Calculated properties

CdZr3Se3S4 (space group R-3) by r²SCAN+rVV10 → net magnetic moment μ 0.0 μ_B/atom